Computed values

* gas-phase dissociative ionization e⁻ + SiMe3(NHMe) → SiMe3 + NHMe⁺ (rearranged) + 2 e⁻: CCSD(T)//ωB97X-D3(BJ) (remark: not checked against measurements) minimum energy thermochemically required for the reaction at 0 K 10.33 eV
* electron-impact cracking of PH(OH) gas to PH⁺ + OH + 2e⁻: B2GP-PLYP-D3(BJ)//ωB97X-D3(BJ) (remark: not checked against measurements) minimum energy thermochemically required for the reaction at 0 K 13.80 eV
* gas-phase dissociative ionization e⁻ + Sc(OMe)2 → Sc(OMe)⁺ + OCH3 + 2 e⁻: ωB97M-V//ωB97X-D3(BJ) (remark: not checked against measurements; unsure, as CCSD(T) disagrees) minimum energy thermochemically required for the reaction at 0 K 10.60 eV
* the gas-phase dissociative ionization e⁻ + GeMe2Br2 → GeMe2Br⁺ + Br + 2 e⁻: ωB97M-V//ωB97X-D3(BJ) (remark: not checked against measurements) minimum energy thermochemically required for the reaction at 0 K 10.40 eV
* dissociative (e,2e) reaction of gas-phase SiFI₃ leading to neutral SiI₃ and the F⁺ ion: PBE0-D3(BJ)//ωB97X-D3(BJ) (remark: not checked against measurements) minimum energy thermochemically required for the reaction at 0 K 23.30 eV
* gas-phase dissociative electron attachment e⁻ + Rh(acac)(chd) → Rh(acac)⁻ + chd, acac: acetylacetonato, chd: 1,3-cyclohexadiene: ωB97M-V//ωB97X-D3(BJ) (remark: not checked against measurements; a ground state's spin is unsure; spin-contaminated) minimum energy thermochemically required for the reaction at 0 K 2.41 eV
* Al(CF₃)⁺ + H + 2e⁻ channel in electron ionization of gaseous AlH(CF₃): B2GP-PLYP-D3(BJ)//ωB97X-D3(BJ) (remark: not checked against measurements) minimum energy thermochemically required for the reaction at 0 K 10.47 eV
* SF₂Cl⁺ + F + 2e⁻ channel in electron ionization of gaseous SF₃Cl: B2GP-PLYP-D3(BJ)//ωB97X-D3(BJ) (remark: not checked against measurements) minimum energy thermochemically required for the reaction at 0 K 11.78 eV
* the gas-phase dissociative ionization e⁻ + FeCpCl(CO)2 → FeCp(CO)2⁺ + Cl + 2 e⁻: r2SCAN-D4//ωB97X-D3(BJ) (remark: not checked against measurements) minimum energy thermochemically required for the reaction at 0 K 10.39 eV
* gas-phase dissociative electron attachment e⁻ + SnCl3(StBu) → SnCl3 + StBu⁻: PBE0-D3(BJ)//ωB97X-D3(BJ) (remark: not checked against measurements) minimum energy thermochemically required for the reaction at 0 K 0.86 eV
* the gas-phase ion-pair formation e⁻ + GeMe3I → GeMe2I⁺ + CH3⁻ + e⁻: PBE0-D3(BJ)//ωB97X-D3(BJ) (remark: not checked against measurements) minimum energy thermochemically required for the reaction at 0 K 10.08 eV
* gas-phase ion-pair formation e⁻ + AlH3(thf) → AlH2(thf)⁺ + H⁻ + e⁻, thf: tetrahydrofuran: ωB97M-V//ωB97X-D3(BJ) (remark: not checked against measurements) minimum energy thermochemically required for the reaction at 0 K 7.90 eV
* EI fragmentation TaF₂(OH) + e⁻ → [OH]⁺ + TaF₂ + 2e⁻ (gas phase): r2SCAN-D4//ωB97X-D3(BJ) (remark: not checked against measurements; a ground state's spin is unsure) minimum energy thermochemically required for the reaction at 0 K 18.36 eV
* electron-attachment-induced cleavage of vapor-phase HOCl into neutral ClO and the atomic hydrogen anion: PBE0-D3(BJ)//ωB97X-D3(BJ) (remark: not checked against measurements) minimum energy thermochemically required for the reaction at 0 K 3.22 eV
* dissociative (e,2e) reaction of gas-phase VO(NH₂)₂ leading to neutral V(NH₂)₂ and the O⁺ ion: CCSD(T)//ωB97X-D3(BJ) (remark: not checked against measurements; a large triples correction) minimum energy thermochemically required for the reaction at 0 K 20.49 eV
* reaction IrF(CO)(g) + e⁻ → Ir(CO)⁺(g) + F⁻(g) + e⁻: ωB97M-V//ωB97X-D3(BJ) (remark: not checked against measurements) minimum energy thermochemically required for the reaction at 0 K 9.32 eV
* the gas-phase dissociative electron attachment e⁻ + GaCl(NMe2)2 → GaCl(NMe2)⁻ + NMe2: r2SCAN-D4//ωB97X-D3(BJ) (remark: not checked against measurements) minimum energy thermochemically required for the reaction at 0 K 0.55 eV
* gas-phase ion-pair formation e⁻ + Mg(iPr)Cl → Mg(iPr)⁺ + Cl⁻ + e⁻: PBE0-D3(BJ)//ωB97X-D3(BJ) (remark: not checked against measurements) minimum energy thermochemically required for the reaction at 0 K 7.53 eV
* gas-phase dissociative electron attachment e⁻ + SiCpCl3 → SiCl3 + Cp⁻: r2SCAN-D4//ωB97X-D3(BJ) (remark: not checked against measurements) minimum energy thermochemically required for the reaction at 0 K 1.20 eV
* gas-phase dissociative ionization e⁻ + YCl3(NCMe) → YCl2(NCMe) + Cl⁺ + 2 e⁻, NCMe: acetonitrile: ωB97M-V//ωB97X-D3(BJ) (remark: not checked against measurements) minimum energy thermochemically required for the reaction at 0 K 18.21 eV
* gas-phase dissociative electron attachment e⁻ + 1,2,4,5-C6H2F4 → C6H2F3⁻ (SMILES Fc1[c]cc(F)c(F)c1) + F, parent molecule: 1,2,4,5-tetrafluorobenzene: ωB97M-V//ωB97X-D3(BJ) (remark: not checked against measurements) minimum energy thermochemically required for the reaction at 0 K 3.16 eV
* ionizing electron collision that splits a free MnS molecule to give S + Mn⁺ + 2e: PBE0-D3(BJ)//ωB97X-D3(BJ) (remark: not checked against measurements) minimum energy thermochemically required for the reaction at 0 K 10.35 eV
* gas-phase dissociative ionization e⁻ + Mo(C4H6)(CO)3 → Mo(CO)3 + 1,3-C4H6⁺ + 2 e⁻, ligand: butadiene: r2SCAN-D4//ωB97X-D3(BJ) (remark: not checked against measurements) minimum energy thermochemically required for the reaction at 0 K 10.95 eV
* reaction W(CO)₂(PH₃)(g) + e⁻ → W(CO)(PH₃)⁻(g) + CO(g): PBE0-D3(BJ)//ωB97X-D3(BJ) (remark: not checked against measurements) minimum energy thermochemically required for the reaction at 0 K 1.76 eV
* the gas-phase dissociative ionization e⁻ + SeOBr → SeO⁺ + Br + 2 e⁻: CCSD(T)//ωB97X-D3(BJ) (remark: not checked against measurements) minimum energy thermochemically required for the reaction at 0 K 11.60 eV
* gas-phase dissociative electron attachment e⁻ + Ir(acac)(C4H6) → Ir(C4H6)⁻ + acac, acac: acetylacetonato, ligand: butadiene: PBE0-D3(BJ)//ωB97X-D3(BJ) (remark: not checked against measurements) minimum energy thermochemically required for the reaction at 0 K 4.06 eV
* the gas-phase dissociative ionization e⁻ + SnCl2(PMe3) → SnCl(PMe3) + Cl⁺ + 2 e⁻: r2SCAN-D4//ωB97X-D3(BJ) (remark: not checked against measurements) minimum energy thermochemically required for the reaction at 0 K 17.03 eV
* gas-phase dissociative ionization e⁻ + SiH2(OMe)2 → SiH(OMe)2⁺ + H + 2 e⁻: PBE0-D3(BJ)//ωB97X-D3(BJ) (remark: not checked against measurements) minimum energy thermochemically required for the reaction at 0 K 10.26 eV
* formation of the Lu(OH)⁺/OH⁻ ion pair in electron collisions with free Lu(OH)₂ molecules: ωB97M-V//ωB97X-D3(BJ) (remark: not checked against measurements) minimum energy thermochemically required for the reaction at 0 K 9.42 eV
* SO(g) + e⁻ → S(g) + O⁻(g): r2SCAN-D4//ωB97X-D3(BJ) (remark: not checked against measurements) minimum energy thermochemically required for the reaction at 0 K 4.16 eV
* gas-phase ion-pair formation e⁻ + BMe(NMe2)2 → BMe(NMe2)⁺ + NMe2⁻ + e⁻: ωB97M-V//ωB97X-D3(BJ) (remark: not checked against measurements) minimum energy thermochemically required for the reaction at 0 K 9.77 eV
* gas-phase ion-pair formation e⁻ + Ge(NMe2)4 → Ge(NMe2)3⁺ + NMe2⁻ + e⁻: r2SCAN-D4//ωB97X-D3(BJ) (remark: not checked against measurements) minimum energy thermochemically required for the reaction at 0 K 8.03 eV